We ran r²SCAN on RuAl (CsCl prototype), Σ3 (112)[1-10] symmetric tilt grain boundary, Mg on Ru site (lowest-energy site, one solute atom per 0.87 nm²) (remark: the host has moments that may be an artifact) and found that its r_min(Mg–Ru) measured from the solute is 2.59 Å, its r_min(Mg–Al) measured from the solute is 2.65 Å, its Bader charge of the Mg solute is 1.57 e and its Voronoi polyhedral volume of the Mg solute atom is 14.8 Å^3.